Calculations on PdCuNiSn in Pmm2 with PBEsol yield a crystal density of 10.27 g/cm³, a mean nearest-neighbour (NN) spacing of 2.656 angstrom, a cell length a of 4.364 angstrom, a lattice parameter b of 5.431 angstrom, a c-axis length of 4.739 angstrom and a Pd-site bond length averaged over the 12 nearest neighbours of 2.711 angstrom.
Calculations on CSi2 in P3m1 with PBE yield a crystal density of 2.921 g/cm³, a mean nearest-neighbour (NN) spacing of 1.970 angstrom, a cell length a of 3.225 angstrom, a c-axis length of 8.606 angstrom and a C-site bond length averaged over the 4 nearest neighbours of 1.940 angstrom.
Calculations on Be2HfCo in Fm-3m, No. 225 with PBEsol yield a crystal density of 9.354 g/cm³, a mean nearest-neighbour (NN) spacing of 2.451 angstrom, a cell length a of 5.661 angstrom and a Hf-site bond length averaged over the 8 nearest neighbours of 2.451 angstrom.
With r2SCAN, we obtain for Cd3HgZn2Te6 in Cm, No. 8 a crystal density of 6.017 g/cm³, a mean nearest-neighbour (NN) spacing of 2.731 angstrom, a cell length a of 16.83 angstrom, a lattice parameter b of 4.517 angstrom, a c-axis length of 10.83 angstrom and an interaxial angle β in the conventional cell of 106.0 deg.
With PBE, we obtain for ordered In0.5Al0.5P0.5As0.5 in Pmm2, No. 25 a crystal density of 4.149 g/cm³, a mean nearest-neighbour (NN) spacing of 2.476 angstrom, a cell length a of 4.106 angstrom, a lattice parameter b of 4.134 angstrom, a c-axis length of 5.840 angstrom and an As-site bond length averaged over the 4 nearest neighbours of 2.557 angstrom.
With PBE, we obtain for LiNiP3O9 in R3, No. 146 a crystal density of 2.423 g/cm³, a mean nearest-neighbour (NN) spacing of 1.596 angstrom, a cell length a of 10.10 angstrom, a c-axis length of 7.048 angstrom and a Li-site bond length averaged over the 9 nearest neighbours of 2.837 angstrom.
With PBEsol, we obtain for Sr2ZrHfO6 in P4/mcc a crystal density of 6.592 g/cm³, a mean nearest-neighbour (NN) spacing of 2.180 angstrom, a cell length a of 5.730 angstrom and a c-axis length of 8.301 angstrom.
Calculations on Ta2Si4C3Ge3 in P3m1, No. 156 with rev-vdW-DF2 yield a crystal density of 6.948 g/cm³, a mean nearest-neighbour (NN) spacing of 2.105 angstrom, a cell length a of 3.088 angstrom, a c-axis length of 21.08 angstrom and a mean first-shell distance at the Ta site of 2.865 angstrom.